Computed values

## Zn2SnSiN4 (P21/c)
r2SCAN+rVV10 results
calculated lowest direct bandgap: 1.87 eV